First-principles data

r2SCAN with spin–orbit coupling run on orthorhombic HfGeTe4 (space group Cmc21) (remark: The undoped crystal's own electrons and holes change the coefficient by 10 μV/K or more up to 10¹⁸ per cm³ at 600 K and up to 10¹⁹ at 900 K, and the second set's often at heavier doping and lower temperature too. Those values hang on the gap, and on giving electrons and holes the same relaxation time. r2SCAN usually makes a gap too narrow. HSE06 gives these bands a gap of 0.64 eV) finished: intrinsic c-axis thermopower at 900 K = 48 uV/K
HSE06 with spin–orbit coupling run on tetragonal Sr2BiGaO6 (space group I4/m) finished: undoped a-axis Seebeck coefficient at 900 K = -826 uV/K, intrinsic c-axis thermopower at 900 K = -704 uV/K